DFT results

hexagonal KCaCO3F [P-6m2, no. 187], (11-20) facet, 7.7 Å slab
functional: DFT (PBE)
electron affinity: 1.87 eV

SnBiSbTe4 [R3m], sheet, 2 layers
functional: r2SCAN meta-GGA
remark: doubtful
electron affinity: 4.34 eV

2H-SiC [P6_3mc, no. 186], (10-10) facet, 13.4 Å film with H-terminated surfaces
functional: HSE06@PBE
electron affinity: 1.90 eV

tetragonal Li4BaN2 [I4_1/amd, no. 141], (110) facet, 6.8 Å slab
functional: DFT (PBEsol)
electron affinity: 1.86 eV

tetragonal In2AlAs3 [I-4m2, no. 119], (100) facet, 4.2 Å slab
functional: HSE06@PBE
electron affinity: 3.38 eV

monoclinic BiSbTe3 [C2/m, no. 12], freestanding sheet, 2-layer-thick film
functional: PBEsol+D3
electron affinity: 4.22 eV

wurtzite GeC [P63mc], (10-10) surface, 16.9 Å film, hydrogen-capped
functional: revPBE+D3(BJ)
electron affinity: 1.55 eV

chalcopyrite CuGaSe2, (110) facet, 6.0 Å slab
functional: DFT (PBE)
electron affinity: 4.56 eV
experiment: CuGaSe2 (I-42d): electron affinity 4 eV